the gas-phase dissociative electron attachment e⁻ + Si(OH)(OtBu)2 → Si(OtBu)2 + OH⁻ was studied in B2GP-PLYP-D3(BJ)//ωB97X-D3(BJ) (remark: not checked against measurements), where its thermochemical onset at 0 K equals 1.71 eV.